| crystal | symmetry | case | theory | remark | quadrupole coupling eQVzz/h of ¹¹⁵In [MHz] | net spin on the atom (in its Voronoi cell) [electrons] |
|---|---|---|---|---|---|---|
| monoclinic HfO2 | P21/c | In on Hf's site next to interstitial Cu, charge -1, spin 1/2, about C1 symmetry, nucleus: In with 7 O at 2.16 to 2.34 Å and 1 Cu at 2.58 Å, part of the defect, 2.58 Å from the atom with the most spin | r2SCAN on HSE06 geometries | this charge is never the stable one | -79.2 | 0.001 |
| bixbyite In2O3 | Ia-3 | Al on In's site next to Mg on In's site, charge 0, spin 1/2, on the In site with 6 O at a mean 2.18 Å and the In site with 6 O at a mean 2.19 Å, about C1 symmetry, nucleus: In with 6 O at 2.13 to 2.35 Å, 2.35 Å from the atom with the most spin | PBEsol on HSE06 geometries | a lower, rearranged state exists | 167 | -0.004 |